First-principles data

We ran DFT-r2SCAN on Cu2HgSnSTe3 in Cm, monoclinic and found that its volume per atom is 27.9 Å³/atom.
When AlMo5 in Cmmm is calculated with GAM, the D(E) averaged from about 0.2 eV below to about 0.2 eV above EF is 0.887 states/eV per atom.
When ordered HgS0.25Se0.75 in P3m1, trigonal (using the Cd4SSe3 cell parameters) is calculated with DFT-PBEsol, the mean nearest-neighbour distance is 2.594 angstrom and the avg. NN distance at the Hg site (4 neighbors) is 2.611 angstrom.
We ran DFT-r2SCAN on Au2InSb in P21/m (P21/m order with 40% unlike pairs) and found that its calculated bandgap is 0.00 eV.
When TiCo2Al5 in P2/m is calculated with HSE12s, the volume per atom is 13.7 Å³/atom.
When Cu4Al5 in P-1, triclinic is calculated with DFT-r2SCAN, the calculated bandgap is 0.00 eV.
When Sc2O3 in R-3c is calculated with DFT-r2SCAN, the calculated direct band gap is 4.838 eV. As measured, Sc2O3 (Ia-3) has a band gap of 5.9 eV (single crystal).
We ran DFT-HSE06 on BaSb3 in P2_1/c, monoclinic (-3.6% equibiaxial strain in (001)) and found that its longest Ba–X distance (X = first-shell neighbor) is 3.929 angstrom and its strain perpendicular to the (001) plane is 3.175 %.
When Sr2ReRhO6 in R-3, rhombohedral is calculated with mBEEF, the D(E) averaged from about 0.2 eV below to about 0.2 eV above EF is 0.261 states/eV per atom, the spin polarization P close to the Fermi level is 88.23 % and the maximum spin magnetic moment on a single atom is 1.377 Bohr magnetons.
When VAl4 in I4/m, tetragonal is calculated with DFT-HSE06 (remark: without LO-TO splitting), the top zone-centre optical mode is 370 cm-1.
When RhCuO3 in C2/m, monoclinic is calculated with DFT-r2SCAN, the avg. NN distance at the Rh site (6 neighbors) is 1.978 angstrom.
When La2Ti2O5Se2 in I4/mmm, tetragonal is calculated with DFT-r2SCAN, the calculated bandgap is 0.59 eV.